* C15 Laves phase CeIr₂, non-spin-polarized: r²SCAN rigidity modulus 75.6 GPa, Young's modulus 203 GPa
* Ge2Sb4Te3 (P-3m1): r²SCAN+D4 rigidity modulus 19 GPa, Young's modulus 47 GPa
* cubic Y₃HfPt₄PbBi₃ (P-43m, No. 215): r²SCAN rigidity modulus 49 GPa, Young's modulus 127 GPa
* Fe3GaVO8 (Cm): r²SCAN+U rigidity modulus 70 GPa, Young's modulus 184 GPa
* cubic V₃CrRu₄ (Im-3m, No. 229): r²SCAN rigidity modulus 111 GPa, Young's modulus 290 GPa
* Li12FeCr3Ti4O20 (Pm): r²SCAN+U rigidity modulus 78 GPa, Young's modulus 192 GPa
* monoclinic niobium dioxide (P2₁/c, No. 14): r²SCAN rigidity modulus 87 GPa, Young's modulus 232 GPa; vs experiment: NbO2 (tetragonal, I41/a): shear modulus 97.19 GPa (296 K, Hill average from single-crystal constants, ultrasonic pulse)
* tetragonal BaCoZnAs₂ (I-4m2, No. 119): r²SCAN rigidity modulus 27 GPa, Young's modulus 70 GPa
* triclinic Li₁₀Fe₆V(PO₄)₈ (P1, No. 1): r²SCAN+U rigidity modulus 46 GPa, Young's modulus 119 GPa
* monoclinic ZnTi₃V₂N₆ (Pc, No. 7): r²SCAN rigidity modulus 130 GPa, Young's modulus 332 GPa
* cubic Ba₂BiNbO₆ (Fm-3m, No. 225): r²SCAN rigidity modulus 60 GPa, Young's modulus 156 GPa
* rhombohedral Ba₆Si₂OS (R-3, No. 148): r²SCAN+rVV10 rigidity modulus 8 GPa, Young's modulus 23 GPa
* monoclinic Mg₂Sc₃ZrON₅ (Pm, No. 6): r²SCAN rigidity modulus 140 GPa, Young's modulus 338 GPa
* LiCoCr4S8 (F-43m): r²SCAN rigidity modulus 34 GPa, Young's modulus 90 GPa
* hexagonal strontium oxide (P6₃/mmc, No. 194): r²SCAN rigidity modulus 49 GPa, Young's modulus 124 GPa; vs experiment: SrO (Fm-3m): shear modulus 60.7 GPa (240 K, Hill average of single-crystal elastic constants); SrO (cubic, Fm-3m): Young's modulus 143 GPa (293 K, polycrystal average from single-crystal data)
* AgCo3Ru4O12 (Im-3): r²SCAN rigidity modulus 72 GPa, Young's modulus 197 GPa